Computed values

## Mg3AlB8 (space group No. 191), Mg_Al× center, 48-atom supercell, referenced to the pure elements
MS2 results
remark: doubtful: it includes the strain energy of another functional's geometry
formation energy: -0.08 eV

## Sn2GeSe3 (space group No. 156), V_Ge× center, 24-atom supercell, referenced to the pure elements
HSE results
remark: doubtful: it includes the strain energy of another functional's geometry
formation energy: -0.18 eV